DFT results

- Ta5GaSi3(3 0 1) surface (space group Pnma): r2SCAN surface energy 2.21 J/m²
- Ti3Ta2Re4Pd(1 0 2) surface (space group P4/mmm): r2SCAN surface energy 3.03 J/m²
- Ni2TiSn(0 0 1) surface (space group P4/mmm), non-spin-polarized: r2SCAN surface energy 1.33 J/m²
- VO2(1 1 0) surface (space group P21/c): r2SCAN+rVV10 surface energy 0.85 J/m²
- P4O6(0 1 0) surface (space group P21/m): r2SCAN+rVV10 surface energy 0.10 J/m²
- Nb2S3(0001) surface (space group P6322): r2SCAN (remark: may be polar) surface energy 1.35 J/m²
- c-BP(3 1 1) surface: r2SCAN+rVV10 (remark: may be polar) surface energy 2.42 J/m²
- ScGa3N4 (space group Pmn21), (110) surface: r2SCAN surface energy 1.77 J/m²